| formula | space group | method | ΔHf [eV per atom] |
|---|---|---|---|
| cubic NaRb₃H₄ | #221 | PBE | -0.11 |